In$_3$Al$_2$P$_2$As$_3$(010) surface (No. 8), 6.2 Å thick film by GGA-PBEsol -> calculated E$_g$^dir 0.788 eV
CdHg$_2$Te$_3$(010) surface (No. 44), 6.9 Å thick film by HSE06+D3(BJ) -> calculated E$_g$^dir 1.737 eV
thortveitite-type In$_2$Ge$_2$O$_7$(110) surface (No. 12), 16.0 Å thick film by TPSS -> calculated E$_g$^dir 1.798 eV; vs experimental value: bulk In2Ge2O7 (C2/m): band gap = 4.43 eV
GeSiP2 (Cm), sheet, 3 layers by HSE06@PBE -> calculated E$_g$^dir 1.050 eV
Sb$_2$Ge$_3$O$_9$ (No. 176) by LDA -> calculated E$_g$^dir 3.310 eV
TlGaSe$_2$(100) surface (No. 140), 7.8 Å thick film by HSE06@PBE -> calculated E$_g$^dir 1.471 eV
LaTaO$_4$(010) surface (No. 13), 5.7 Å thick film by HSE06@PBE -> calculated E$_g$^dir 6.377 eV
HfMoO$_5$(010) surface (No. 8), 9.6 Å thick film by r²SCAN (remark: doubtful: the cells may differ in a second way, such as a distortion that only some of them made, so their differences needn't come from the stated change) -> calculated E$_g$^dir 1.846 eV
ScAlO3 (R3c), (11-20) surface, 5.1 Å film by r2SCAN0 -> calculated E$_g$^dir 6.623 eV
NaSbO$_2$(001) surface (No. 15), 4.4 Å thick film by r²SCAN -> calculated E$_g$^dir 2.993 eV
Li$_2$Te, (111) film, ≈11-Å-thick layer by GGA-PBEsol -> calculated E$_g$^dir 3.061 eV
HAlO$_2$ (No. 36), sheet, 1 ML by PBE+D3(BJ) -> calculated E$_g$^dir 4.279 eV
CdIn$_4$As$_4$S(11$\bar{2}$0) surface (No. 160), 4.3 Å thick film by GGA-PBE -> calculated E$_g$^dir 1.534 eV
half-Heusler HfPtGe(110) surface, 4.3 Å thick film by GGA-PBEsol -> calculated E$_g$^dir 0.251 eV
Janus SnSSe (P3m1) by PBE+D3(BJ) -> calculated E$_g$^dir 1.241 eV
Sn$_2$BiNbO$_6$ (No. 146), sheet, 2 monolayers by HSE06@PBE -> calculated E$_g$^dir 3.524 eV